* Si(001)-2×1 with all other surface sites capped by H, band of the antisymmetric Si-C stretch of C bonded to four Si (mixed with the Si-Cl stretch of Cl bonded to Si; the lower in wavenumber of 2 such; one mode per cell) at the reacting site after the step SiH2Cl2(g) → SiH2Cl* + Cl* (at the two atoms of one dimer (bare Si and bare C)), 2.4 nm² supercell: rev-vdW-DF2 (remark: not checked against measurements; the product may have lower forms) infrared intensity (per cell, field normal to the surface) 29 km/mol
* β-Si3N4(0001) with 6.0 NH2/nm² and 6.0 NH/nm², band of the bend of NH bonded to two Si (the highest in wavenumber of 3 such; one mode per cell) at the reacting site before the step N-HfCl3* + NH3 → N-HfCl2(NH2)* + HCl (earlier: HfCl4 binds at N-H and loses Cl as HCl), 1.5 nm² supercell: GGA-PBEsol (remark: not checked against measurements; rough, from few k-points) infrared intensity (per cell, summed over both in-plane directions) 140 km/mol